Calculated properties

Task: estimate the r2SCAN+rVV10 result for the etch step *AsH + HCl(g) → Cl (on 1 In) + *AsH-H (HCl splitting its H-Cl bond; once the site has reacted with 1 HCl) on bare In0.5Ga0.5As(110) (1.46 nm² cell) (remark: the alloy is an ordered stand-in).
Answer: interatomic distance between the newly bonded As and H atoms in the product 1.51 Å